DFT results

LDA gives the (110) surface of ZnCdLaDy (F4̄3m, cubic) (film thickness 5.2 Å) a surface energy of 0.97 J m⁻².
PBEsol predicts that the (112̄0) surface of ordered AlP₀.₅Sb₀.₅ (R3m, rhombohedral) (film thickness 6.2 Å) has a surface energy of 0.71 J m⁻².
optB88-vdW predicts that the (010) surface of ordered GeS₀.₅Te₀.₅ (Cm, monoclinic) (film thickness 4.0 Å) (remark: doubtful: it includes the strain energy of another functional's geometry) has a surface energy of 0.34 J m⁻².
r²SCAN predicts that the (010) surface of GaAl₂In₃N₆ (Cm, monoclinic) (film thickness 5.0 Å) has a surface energy of 1.79 J m⁻².
optB88-vdW predicts that the (111) surface of L12 Ir₃Ta (Pm3̄m, cubic) (film thickness 9.1 Å) (remark: doubtful: it includes the strain energy of another functional's geometry) has a surface energy of 3.11 J m⁻².
PBE gives the (0001) surface of hcp elemental ruthenium (P6₃/mmc, hexagonal) (film thickness 17.2 Å) a surface energy of 2.67 J m⁻².
PBE gives the (111) surface of Ru₃Ta (Pm3̄m, cubic) (film thickness 6.7 Å) (remark: doubtful: it includes the strain energy of another functional's geometry) a surface energy of 2.36 J m⁻².
PBE predicts that the (11-20) surface of TaNbC2 (P-6m2) (9.2 Å film) (remark: doubtful: it includes the strain energy of another functional's geometry) has a surface energy of 2.35 J m⁻².
revPBE predicts that the (010) surface of RhPbBi (Ima2) (10.1 Å film) (remark: doubtful: it includes the strain energy of another functional's geometry) has a surface energy of 0.32 J m⁻².
LDA gives the (112̄0) surface of CrTiC₂ (R3̄m, rhombohedral) (film thickness 8.8 Å) (remark: doubtful: it includes the strain energy of another functional's geometry) a surface energy of 3.30 J m⁻².
RPBE predicts that the (101̄1) surface of Na3As-type trisodium antimonide (film thickness 8.3 Å) (remark: doubtful: it includes the strain energy of another functional's geometry) has a surface energy of 0.30 J m⁻².
PBE predicts that the (11-20) surface of α-Zr (P63/mmc) (4.8 Å film) has a surface energy of 1.64 J m⁻². Experiment gives Zr (α (hcp), P63/mmc) a mean surface energy of 1.9 J/m².
PBEsol predicts that the (100) surface of NbS2 (P42/mnm) (9.0 Å film) has a surface energy of 0.60 J m⁻².
SevenNet-0+D3(BJ) (machine-learned potential) gives the (110) surface of zirconium nitride fluoride (F4̄3m, cubic) (film thickness 3.6 Å) a surface energy of 0.73 J m⁻².
WC gives the (0001) surface of InC (P63/mmc) (10.0 Å film) a surface energy of 0.52 J m⁻².
PBEsol predicts that the (001) surface of MoGe (P2₁3, cubic) (film thickness 4.9 Å) has a surface energy of 1.77 J m⁻².
PBEsol predicts that the (100) surface of NiPdSi₂ (Pmn2₁, orthorhombic) (film thickness 10.2 Å) has a surface energy of 1.80 J m⁻².
r²SCAN gives the (010) surface of Al₃CoRhRu (Amm2, orthorhombic) (film thickness 6.2 Å) a surface energy of 2.46 J m⁻².
PET-OMAD-S (machine-learned potential) predicts that the (112̄0) surface of ordered CdS₀.₈Se₀.₂ (R3m, rhombohedral) (film thickness 6.3 Å) has a surface energy of 0.43 J m⁻².
r2SCAN+D4 gives the (100) surface of Ag₂KAsO₄ (I4̄2m, tetragonal) (film thickness 8.8 Å) a surface energy of 0.52 J m⁻².
PBEsol gives the (112̄0) surface of Ge₃C (R3m, rhombohedral) (film thickness 5.5 Å) (remark: doubtful: it includes the strain energy of another functional's geometry) a surface energy of 0.82 J m⁻².
PBE gives the (100) surface of Ni2InSb (Pmn21) (3.8 Å film) (remark: doubtful: it includes the strain energy of another functional's geometry) a surface energy of 0.79 J m⁻².
r²SCAN gives the (010) surface of M'-yttrium orthotantalate (P2/c, monoclinic) (film thickness 5.5 Å) (remark: doubtful: it includes the strain energy of another functional's geometry) a surface energy of 0.75 J m⁻².
PBEsol gives the (010) surface of ordered W₀.₅Mo₀.₅Ge₀.₅Si₁.₅ (Amm2, orthorhombic) (film thickness 4.6 Å) a surface energy of 2.25 J m⁻².
PET-OMAD-S (machine-learned potential) gives the (111) surface of face-centered cubic metallic silver (film thickness 9.6 Å) a surface energy of 0.99 J m⁻². Experimentally, Ag (Fm-3m) has a mean surface energy of 1.14 J/m² (crystal-vapour).
r²SCAN gives the (110) surface of zirconium disilicide (Fddd, orthorhombic) (film thickness 4.4 Å) a surface energy of 1.73 J m⁻².
PBEsol predicts that the (010) surface of ordered SrHf₀.₅Zr₀.₅N₂ (C2/m, monoclinic) (film thickness 6.7 Å) has a surface energy of 1.47 J m⁻².
PBEsol gives the (010) surface of ordered GaP₀.₄As₀.₄Sb₀.₂ (Cm, monoclinic) (film thickness 8.0 Å) a surface energy of 0.68 J m⁻².
r²SCAN predicts that the (100) surface of CoTiSi (Pnma, orthorhombic) (film thickness 12.1 Å) (remark: doubtful: it includes the strain energy of another functional's geometry) has a surface energy of 2.84 J m⁻².
PBE gives the (010) surface of alpha-zirconium monosilicide (film thickness 7.6 Å) a surface energy of 1.79 J m⁻².
r²SCAN predicts that the (110) surface of B2 caesium hydride (film thickness 21.8 Å) (remark: doubtful: it includes the strain energy of another functional's geometry) has a surface energy of 0.20 J m⁻².
PBEsol gives the (010) surface of NaCdSb (Pnma) (9.4 Å film) a surface energy of 0.42 J m⁻².